When tetragonal intermetallic WNi₁₂Zn₃ (P4/mmm, #123) is calculated with r²SCAN, the formation energy from the elements is -0.11 eV per atom. We ran r²SCAN on tetragonal In₂NpO₆ (indium neptunium oxide) (P4₂/mnm, #136) and found that its formation energy from the elements is -2.34 eV per atom. We ran r²SCAN on monoclinic ZnInF₅ (zinc indium fluoride) (C2/c, #15) and found that its formation energy from the elements is -2.68 eV per atom. We ran r²SCAN on SrPtCd (Pnma) and found that its formation energy from the elements is -0.75 eV per atom.